compound, space group, system, functional, result
tetragonal FeGe2, I4/mcm, -, PBEsol+SOC, net magnetic moment 0.40 μB/atom
tetragonal YZnGa2, P4/nmm, -, r2SCAN, volume 19.7 Å³/atom
cubic Na3CaYSe4, P-43m, -, PET-OMat-S (machine-learned potential), volume 31.4 Å³/atom
MoH3F3, R3m, -, HSE06+D3, theoretical smallest direct gap 4.705 eV; hole mass (harmonic mean over directions) 1.512 m_e
rhombohedral B5AlN4P2, R3, -, PET-OMAD-S (machine-learned potential), volume 8.9 Å³/atom
orthorhombic ScPtAuCu, Pmmm, -, PET-OMat-S (machine-learned potential), formation energy -0.61 eV/atom
rhombohedral GeRhF6, R-3, -, SevenNet-l3i5 (machine-learned potential), bulk modulus 52 GPa
monoclinic C2H4N2NiSe4, P2_1/c, constrained to the C2H4N2NiS4 lattice, HSE06, mean electron effective mass 1.24 m_e